* PbZrS3 (#62): r2SCAN E_f -1.4 eV atom⁻¹
* Cu16Al32F (#69), ISPIN = 1: r2SCAN mean atomic volume 14 Å³/atom
* Ag2Al2SeS3 (C2), neutral Ag vacancy: r²SCAN+rVV10 vacancy-induced change in total magnetic moment 0.00 Bohr magnetons
* Ti15TcS32 (Cm): r2SCAN E_f -1.4 eV atom⁻¹